{"compound": "LaAlO3 glass", "system": "reaction La-O + H2 → La-H + H-O of one molecule with one La-O bond, at one 2.22 Å bond picked for a low product, with the attacked La bonded to 6 O, and the leaving O to 3 La at angles of 118° and 127° to the bond, at the transition state", "method": "r2SCAN+rVV10", "remark": "a learned potential made the glass; the attacked bond doesn't fully break", "imaginary-mode wavenumber with the rest of the host held rigid [cm⁻¹]": 670, "La–O distance (attacked atom to leaving atom) [Å]": 2.34, "d(La–H) between the attacked atom and the attacking atom from the molecule [Å]": 2.49, "r(attacking H···transferred H) [Å]": 0.97, "distance between the leaving O and the transferred H [Å]": 1.28}
{"compound": "amorphous InGaZnO4", "system": "14 O atoms (those within 4 Å of the defect) at an O vacancy holding one H (charge -1; as H on metal; the missing O was bonded to 1 In, 2 Ga and 1 Zn; nearest metals Ga at 1.5 Å, Zn at 1.7 Å, In at 2.4 Å, Ga at 2.5 Å and Ga at 2.9 Å)", "method": "DFT-r2SCAN", "remark": "not checked against measurements; a learned potential made the glass; it may ionize in a larger cell; metals trap two of the electrons, and in HSE06 such forms are almost never as stable as charge +1; without the cell's charged background, about 0.2 eV higher per unit of positive charge", "mean initial-state chemical shift in O 1s binding energy with respect to the same sites in the defect-free host [eV]": -0.05}
{"compound": "Si0.5Ge0.5(100)-(2×1), one H per dimer atom, with 3.3 HCl nm⁻² adsorbed", "system": "removal of one surface atom as SiCl4(g), 1.23 nm² cell", "method": "HSE06//r2SCAN+rVV10", "remark": "not checked against measurements; a rebuilt layer, which a real surface needn't reach; an upper bound; one random arrangement of the alloy", "removal energy at the easiest site found, with any ligands taken from the surface [eV]": 1.68}
{"compound": "amorphous HfO2 film on amorphous SiO2", "system": "O atom (bonded to 1 Si at 1.64 Å and 2 Hf at 2.26 to 2.33 Å; 2.6 Å from the defect's centre; 1.0 Å into the amorphous HfO2 from the interface) at interstitial H (charge -1; 1.5 Å into the amorphous SiO2 from the interface) in a stack", "method": "HSE06 ΔSCF", "remark": "atoms' shifts narrowly missed their lab check; one small model of the interface", "ΔEB(O 1s) referenced to the average line position inside the a-HfO2 layer without the defect [eV]": 0.10}
{"compound": "clean Ir(111)", "system": "band of the Ir-C stretch of CH3 bonded to Ir (one mode per cell) at the reacting site after the step SiMe3* → SiMe2* + Me* (earlier: SiMe3(NMe2) dissociates at its bond to NMe2), 1.0 nm² cell", "method": "rev-vdW-DF2", "remark": "not checked against measurements; the product may have lower forms", "per-cell infrared absorption intensity for light polarized normal to the surface [km/mol]": 0.0}
{"compound": "amorphous phase of In-Ga-Zn-O with 10:1:1 cation stoichiometry", "system": "O atom (bonded to 3 In and 1 Ga; 2.72 Å from the defect) at an O vacancy holding two H (charge 0; as two H on metals; the missing O was bonded to 2 Ga and 1 Zn; nearest metals Ga at 1.6 Å, Ga at 2.1 Å, Zn at 2.1 Å, Ga at 3.2 Å and In at 3.5 Å)", "method": "DFT-r2SCAN", "remark": "such values missed their lab check; a learned potential made the glass; includes a lasting rearrangement of the glass", "¹⁷O QCC (C_Q) [MHz]": -1.75, "EFG tensor asymmetry": 0.76}
{"compound": "HfZrO4", "space_group": "Pc", "system": "W on Hf's site next to a vacancy of Zr, polar orthorhombic phase, Hf and Zr in alternate (001) planes, charge -3, spin 1/2, about C1 symmetry, nucleus: Zr with 7 O at 2.04 to 2.25 Å, 3.47 Å from the atom with the most spin", "method": "r2SCAN on HSE06 geometries", "remark": "hardly checked against measurements for such a metal; the isotropic part is numerically unsure by about 3 MHz; the isotropic part lacks core polarization; in a test radical the isotropic part was over 25% off the all-electron value", "a_iso(⁹¹Zr) [MHz]": -12.4}
{"compound": "wurtzite gallium(III) nitride", "system": "indium–cadmium complex (In_Ga–Cd_Ga), charge +1, spin 1, about C1 symmetry, nucleus: Cd with 4 N at 2.11 to 2.20 Å, part of the defect, 2.19 Å from the atom with the most spin", "method": "DD-PBE0 on HSE06 geometries", "local spin population from Voronoi analysis [electrons]": 0.071}